At the HSE06 on r2SCAN geometries level, an H atom (of a hydroxyl; nearest O at 0.983 and 1.79 Å; its O has Ga at 1.87 Å (which has 4 O), In at 2.26 Å (6 O)) at interstitial H (charge +1; as a hydroxyl; nearest metals Ga at 2.4 Å, Ga at 2.6 Å, In at 2.7 Å, In at 2.8 Å and Ga at 2.9 Å) in amorphous InGaZnO4 (cooled at 270 K/ps) (remark: such values missed their lab check, which had only other elements; a learned potential made the glass) shows a quadrupolar coupling C_Q(²H) of 0.235 MHz and an asymmetry parameter η of the electric field gradient tensor of 0.07.